Calculated properties

| crystal | space group | system | functional | result |
|---|---|---|---|---|
| Bi3 In1 Zn3 | No. 2 | - | r2SCAN+rVV10 | magnetic moment 0.00 μB per atom |
| Lu2 Ni1 O5 | No. 12 | - | r2SCAN+U | magnetic moment 0.00 μB per atom |
| Cr1 Ge2 Ti1 V1 Zr1 | No. 11 | - | r2SCAN | bulk modulus B 127 GPa |
| As4 Ba1 La1 V4 | No. 123 | double counting: fixed, bands: pbesol, kelvin: 600 | PBEsol+DMFT at 600 K with a fixed double counting, paramagnetic | DMFT-calculated electronic gap of the paramagnet 0.0 eV; DMFT mass renormalization 1.49; DMFT electronic specific heat coefficient per formula unit 30.7 mJ/(mol K²); maximum single-axis long-lived local moment of the paramagnetic phase from DMFT 0.47 μ_B; maximum DMFT instantaneous local moment √⟨m_z²⟩ 1.96 μ_B |
| As1 Sb1 Te3 | No. 12 | - | r2SCAN+rVV10 | ΔE$_{f}$ -0.07 eV atom⁻¹ |
| Cd1 Ni4 O14 Tl3 | No. 166 | - | r2SCAN | volumetric mass density 8.43 g cm⁻³; cohesive energy 3.84 eV atom⁻¹; N(E$_{F}$) 0.353 per eV per atom |
| F5 Fe1 Zn1 | No. 2 | - | r2SCAN+U | volumetric mass density 4.09 g cm⁻³ |
| Au1 Hg2 In1 Te4 | No. 121 | - | r2SCAN+rVV10 | elastic shear modulus 14 GPa; elastic modulus 39 GPa |
| Re | No. 167 | - | r2SCAN | ΔE$_{f}$ 0.19 eV atom⁻¹ |
| Fe6 Mn2 Ta1 | No. 44 | - | r2SCAN | bulk modulus B 152 GPa |
| Fe23 O33 | No. 12 | - | r2SCAN+U | magnetic moment 0.00 μB per atom |
| Mg1 Se3 Zr1 | No. 11 | - | r2SCAN+rVV10 | volume 23.9 A^3/atom |
| As2 B1 Ga1 | No. 122 | - | derived from AFQMC on cohesion (with the RPA's size correction) | correlation contribution to E$_{coh}$ 1.80 eV atom⁻¹ |
| norbergite-type Fe$_{3}$BO$_{6}$ | - | - | r2SCAN+U | ΔE$_{f}$ -1.95 eV atom⁻¹ |
| Ni3 Pd5 Se2 | No. 1 | - | r2SCAN | ΔE$_{f}$ -0.05 eV atom⁻¹ |
| Mo2 N3 Sc1 | No. 2 | - | r2SCAN | ΔE$_{f}$ -1.02 eV atom⁻¹ |